At the r2SCAN+rVV10 level, La2AuTe (Cmcm, #63) shows a volume-normalized absorption cross section of a small nanosphere in water (400–700 nm) of 23 μm²/μm³ and a volume-normalized absorption cross section of a small nanosphere in water (700–1350 nm) of 11 μm²/μm³.
At the DFT (r2SCAN) level, Ba2Ga3Al4Ge (P-4m2, #115) shows a volume-normalized absorption cross section of a small nanosphere in water (400–700 nm) of 11 μm²/μm³ and a volume-normalized absorption cross section of a small nanosphere in water (700–1350 nm) of 4.7 μm²/μm³.
At the DFT (r2SCAN) level, TiAlSb (I4/mmm, #139) shows a volume-normalized absorption cross section of a small nanosphere in water (400–700 nm) of 12 μm²/μm³ and a volume-normalized absorption cross section of a small nanosphere in water (700–1350 nm) of 5.1 μm²/μm³.
At the DFT (r2SCAN) level, LaPd8P2 (C2/m, #12) shows a volume-normalized absorption cross section of a small nanosphere in water (400–700 nm) of 17 μm²/μm³ and a volume-normalized absorption cross section of a small nanosphere in water (700–1350 nm) of 4.9 μm²/μm³.
According to DFT (r2SCAN), NbCuSi (I4/mmm, #139) has a volume-normalized absorption cross section of a small nanosphere in water (400–700 nm) of 12 μm²/μm³ and a volume-normalized absorption cross section of a small nanosphere in water (700–1350 nm) of 4.6 μm²/μm³.
According to DFT (r2SCAN), Mn2Co3Zn3 (Pmmm) has a volume-normalized absorption cross section of a small nanosphere in water (400–700 nm) of 16 μm²/μm³ and a volume-normalized absorption cross section of a small nanosphere in water (700–1350 nm) of 4.8 μm²/μm³.
According to DFT (r2SCAN), YPd4Si (Cmmm, #65) has a volume-normalized absorption cross section of a small nanosphere in water (400–700 nm) of 22 μm²/μm³ and a volume-normalized absorption cross section of a small nanosphere in water (700–1350 nm) of 4.4 μm²/μm³.
According to DFT (r2SCAN), Sr2Zn4Ge3Si (P-4m2, #115) has a volume-normalized absorption cross section of a small nanosphere in water (400–700 nm) of 10 μm²/μm³ and a volume-normalized absorption cross section of a small nanosphere in water (700–1350 nm) of 7.2 μm²/μm³.